First-principles data

Ba2ScBiN6 [P4/mmm], +0.8% uniaxial strain along [110] by r2SCAN => average Poisson strain -0.331 %
VB4 [Immm] by HISS => Debye temperature from elastic constants 1319 K
Ni4Ag5 [I4/mmm] by PET-OMat-S (machine-learned potential) => compression modulus 113 GPa
TiW3C2Ge2 [P3m1] by HSE06 => DOS within ~0.2 eV of EF 0.308 states/eV per atom, G_Hill 103.4 GPa, Hill-averaged Young's modulus 270.6 GPa, C11 332.6 GPa, C12 174.9 GPa, C13 193.7 GPa
AuPt4Mn5 [P4/mmm], spins ferromagnetic by PBEsol => formation energy per atom -0.17 eV atom⁻¹
SnMg3Pb2S6 [P3m1] by HSE06 => formation energy per atom -0.95 eV atom⁻¹
Al4N2AsSb [P3m1], at 10 GPa by PBEsol => calculated band gap Eg 0.00 eV
C10H6I6N2O2 [P-1] by r2SCAN+D3(BJ) (remark: doubtful: it includes the strain energy of another functional's geometry) => formation energy per atom -0.11 eV atom⁻¹
NiCo3 [R-3m], +3% biaxial strain in the (0001) plane by OFR2 => DOS within ~0.2 eV of EF 1.102 states/eV per atom, average Fermi velocity 2.950 10⁵ m/s, spin polarization near EF -73.26 %, largest local magnetic moment (spin contribution) 1.729 μB
ordered HfTe1.25S0.75 [Cm] by rev-vdW-DF2 => volume per atom 28.1 Å3/atom
RhIr3CaSr [R-3m] by BLYP => calculated band gap Eg 0.00 eV
Cr2HfN [Cmmm] by SevenNet-l3i5 (machine-learned potential) => volume per atom 12.5 Å3/atom
AlPt5Ge [P4/mmm] by HSE06 => volume per atom 15.4 Å3/atom
Fe2Pd3Pt2Ni [Amm2] by PET-OMat-S (machine-learned potential) => G_Hill 63.50 GPa, Hill-averaged Young's modulus 157.3 GPa, VRH Poisson's ratio 0.239, polycrystalline longitudinal elastic wave velocity vl 3.775 km s⁻¹, polycrystalline transverse sound velocity 2.211 km s⁻¹, Debye temperature from elastic constants 302.4 K
C5H12Cl2N4OZn [P-1], at 6 GPa by optB88-vdW+U => hole eff. mass (directional harmonic avg.) 4.295 m_0
TaPtSi [Pnma], -0.75% biaxial strain in the (001) plane by HSE12 => volume per atom 14.9 Å3/atom
Zn2GeTiP4 [I-4] by r2SCAN => theoretical density 3.799 g/cc, avg. NN distance rNN 2.349 angstrom, lattice constant a 5.462 angstrom, c 10.99 angstrom, average distance from the Ti site to its 4 nearest neighbors 2.390 angstrom
Al6AuCuLa6Si4 [P-62m], +1.5% biaxial strain in the (0001) plane by optPBE-vdW => calculated band gap Eg 0.00 eV
C14H14Cl2N2OZn [P-1] by rVV10 (remark: doubtful: the cell isn't fully relaxed) => me* 5.40 m_0
MnLaSbO6 [P312], +2% biaxial strain in the (0001) plane by r2SCAN+rVV10 => largest local magnetic moment (spin contribution) 2.670 μB, M_orb for the most magnetic atomic species -0.019 μB, energy relative to the unstrained structure 9.512 meV/atom, average of the two in-plane principal stresses (tension taken as positive) 5.757 GPa
PdCo2FeN [P4/mmm] by PBEsol => formation energy per atom -0.13 eV atom⁻¹
IrFe5 [P4/mmm] by MACE-MPA-0 (machine-learned potential) => lowest Γ-point phonon frequency excluding acoustic modes (imaginary reported as negative) 107.7 cm-1
NiCo6Ag [P4/mmm] by EAM (force field) (remark: without LO-TO splitting) => maximum zone-center phonon frequency (no LO-TO splitting) 294 cm-1
WSnSSe3 [Pm] by r2SCAN (remark: doubtful: it includes the strain energy of another functional's geometry) => formation energy per atom -0.38 eV atom⁻¹